Calculated properties

Task: estimate the DFT (PBEsol) result for iron-site bismuth (4-fold site) in iron(II,III) oxide (Fe$_3$O$_4$) (I4$_1$/amd) (1 out of 12) (remark: doubtful: the cells may be in different spin or electronic states, so their differences needn't come from the stated change).
Answer: DOS within ~0.4 eV of E$_F$ 0.849 states/eV per atom, DOS spin polarization near E$_F$ -57.43 %, net spin magnetization integrated over the cell 31.46 μB and maximum local spin moment 3.322 μB

Task: estimate the HSE06 hybrid DFT result for P substituting for C (site 2 of 8) in Ta5Ti3C8 (R3m) (4.17% P).
Answer: DOS within ~0.4 eV of E$_F$ 0.240 states/eV per atom